{"compound": "DyNiZn", "space_group": "Pnma", "method": "DFT-r2SCAN", "ρ [g cm⁻³]": 9.17, "energy above the lowest-energy combination of other phases [meV/atom]": -9, "total DOS at the Fermi energy [per eV per atom]": 0.54}
{"compound": "LiTcO4", "space_group": "I-4", "method": "r2SCAN+rVV10", "ρ [g cm⁻³]": 2.51, "energy above the lowest-energy combination of other phases [meV/atom]": 59, "cohesive energy (E_coh) [eV atom⁻¹]": 5.02}
{"compound": "Sc2CdH2", "space_group": "I4/mmm", "method": "DFT-r2SCAN", "ρ [g cm⁻³]": 4.87, "energy above the lowest-energy combination of other phases [meV/atom]": -33, "cohesive energy (E_coh) [eV atom⁻¹]": 3.37, "total DOS at the Fermi energy [per eV per atom]": 0.28}
{"compound": "lanthanum cobalt germanide LaCo2Ge2", "space_group": "I4/mmm, tetragonal", "method": "DFT-r2SCAN", "ρ [g cm⁻³]": 7.70, "energy above the lowest-energy combination of other phases [meV/atom]": -12, "cohesive energy (E_coh) [eV atom⁻¹]": 4.77, "total DOS at the Fermi energy [per eV per atom]": 0.64}
{"compound": "Magnéli phase V5O9", "space_group": "P-1, triclinic", "method": "r2SCAN+rVV10", "ρ [g cm⁻³]": 4.78, "energy above the lowest-energy combination of other phases [meV/atom]": -1, "cohesive energy (E_coh) [eV atom⁻¹]": 6.31}
{"compound": "magnesium platinum silicide Mg2PtSi", "space_group": "P6_3/mmc, hexagonal", "method": "DFT-r2SCAN", "ρ [g cm⁻³]": 6.70, "energy above the lowest-energy combination of other phases [meV/atom]": -12, "cohesive energy (E_coh) [eV atom⁻¹]": 4.11, "total DOS at the Fermi energy [per eV per atom]": 0.20}
{"compound": "2H-lead iodide", "method": "r2SCAN+rVV10", "ρ [g cm⁻³]": 6.03, "energy above the lowest-energy combination of other phases [meV/atom]": -732, "cohesive energy (E_coh) [eV atom⁻¹]": 2.74, "expt.": "density = 6.2 g/cm³ (300 K), cohesive energy = 1.97 eV per atom"}
{"compound": "copper indium gallium sulfide Cu2InGaS4", "space_group": "I-42m, tetragonal", "method": "r2SCAN+rVV10", "ρ [g cm⁻³]": 4.66, "energy above the lowest-energy combination of other phases [meV/atom]": 3, "cohesive energy (E_coh) [eV atom⁻¹]": 3.95}